DFT results

1. BiSbSeTe$_2$, substitutional Br impurity at the Te site (next to 3 Bi) in a sheet, 25% Br-doped: DFT-HSE06 computed width of the largest electronic gap close to E$_F$ 0.628 eV, computed HOMO-LUMO energy gap ΔE$_{HL}$ 0.000 eV
2. TiSiC$_2$ (Pmc2$_1$), substitutional vanadium impurity at the Ti site, 1 in every 8 substituted: DFT-PBEsol computed width of the largest electronic gap close to E$_F$ 0.453 eV
3. MgNbOsGa (F-43m), Ca substituting for Mg, 1 in 8: DFT (LDA) computed width of the largest electronic gap close to E$_F$ 0.338 eV, computed HOMO-LUMO energy gap ΔE$_{HL}$ 0.338 eV
4. Al$_3$GaB$_2$As$_6$ (P3m1): AM05 computed width of the largest electronic gap close to E$_F$ 0.268 eV, computed HOMO-LUMO energy gap ΔE$_{HL}$ 0.268 eV